Simulation summary

Within TASK, cubic Lu2BaO4 [Fd-3m] is found to have a conduction-band effective mass of 0.47 m₀. cubic HgCu3Te4 [P-43m] was studied in SevenNet-l3i5 (machine-learned potential), where its B0 equals 50 GPa.